compound  symmetry  case  theory  remark  result
bixbyite In$_2$O$_3$  -  interstitial lithium diffusion, path: the lowest for long-range travel, charge +1  PBEsol  not checked against measurements  E$_{mig}$ 0.43 eV; volume of migration, defined as +∂E$_m$/∂p -0.4 Å³; minimum ∂E$_m$/∂ε$_{biax}$ over orientations, (001) plane, tensile strain positive -3 meV/%; biaxial strain sensitivity of the activation energy for migration, (001) plane, tension positive, signed maximum over orientations 11 meV/%; minimum strain derivative of the migration barrier over orientations, uniaxial stress along [110] (tensile strain positive) -33 meV/%; largest (most positive) strain coefficient of the migration energy among orientations, under uniaxial tension along [110] 40 meV/%
diffusion of the Al vacancy along the Σ3 (112)[1-10] symmetric tilt grain boundary in CsCl-type RhAl  -  -  r2SCAN  not checked against measurements  migration barrier E$_m$, [1$\bar{1}$0] direction 1.83 eV; migration barrier E$_m$, [11$\bar{1}$] direction 2.35 eV; lowest-direction migration energy relative to bulk -0.39 eV; migration barrier in the easiest direction minus the bulk's, plus the segregation energy -0.19 eV
MoSi2  I4/mmm  Mo migration by the vacancy mechanism, self-diffusion  PBEsol on r²SCAN geometries  not checked against measurements; a structure wasn't relaxed in its final electronic state; activation energies built on it missed their lab check  migration barrier within the (001) plane 6.35 eV; E$_m$ (3D), upper bound 9.08 eV
cubic Al$_3$Sc  Pm$\bar{3}$m  molybdenum diffusion via vacancies, Al-site substitutional–vacancy pair, vacancy also on the Al site  PBEsol on r²SCAN geometries  not checked against measurements; activation energies built on it missed their lab check  3D migration barrier 1.93 eV; highest saddle-point energy for solute jumps, relative to the most stable solute–vacancy pair 1.93 eV
cubic IrAl  Pm$\bar{3}$m  Ir_Al-V_Al pair  PBEsol  the same calculation in r2SCAN missed its lab check on diffusion in compounds  E$_{mig}$ 1.76 eV
diamond cubic Si  -  interstitial nitrogen diffusion, path: the lowest for long-range travel, charge -1  r2SCAN  -  E$_{mig}$ 0.44 eV
cubic TiN  Fm$\bar{3}$m  interstitial palladium diffusion  optB86b-vdW on r²SCAN geometries  not checked against measurements  3D migration barrier 0.50 eV; dissolution energy of Pd at the rate-limiting saddle point (reference: bulk palladium) 10.60 eV
cubic C  Fd$\bar{3}$m  $\mathrm{v_{C}}$-mediated $\mathrm{N_{C}}$ diffusion, path: the lowest for long-range travel, charge 0  PBEsol  -  E$_{mig}$ 5.01 eV